Simulation summary

Q: What does GGA-PBEsol give for MgZn3SeSTe2 (space group Cm)?
A: The volume is 25.2 Å³/atom.

Q: What does rigid-ion Morse (force field) give for monoclinic ZrO2 (space group P21/c) (+6.75% shear strain between [100] and [010])?
A: The energy relative to the unstrained cell is 28.70 meV/atom and the shear stress is 11.45 GPa.

Task: estimate the HSE result for cubic AlPt₃ (biaxially strained by +2% in the (111) plane).
Answer: calculated band gap 0.00 eV

Q: What does r2SCAN+D3(BJ)-ATM give for OV₃ (space group No. 121)?
A: The volume is 11.1 Å³/atom.